Computed values

crystal; case; method; remark; distance of closest approach (at 1000 eV) [Å]; distance of closest approach (at 3000 eV) [Å]
free pair of neutral carbon and cadmium atoms; lowest electronic state found, head-on collision, by centre-of-mass energy; scalar-relativistic ωB97M-V; not checked against measurements; 0.4175; 0.2676